Calculated properties

A neutral vacancy on the Si sublattice (V_Si) in monoclinic ZnSiO3 (space group C2/m, No. 12) (supercell of 30 atoms) was studied in DFT (PBE), where its mean outward displacement of first-shell atoms from the defect site equals 0.185 angstrom and its displacement d_max of the most displaced host atom equals 0.745 angstrom. Within DFT (PBEsol), a neutral Si vacancy (site 3 of 9) in GeSi9 (space group P1) (30-atom cell, Ge-rich) (remark: doubtful) is found to have a formation energy of 2.52 eV.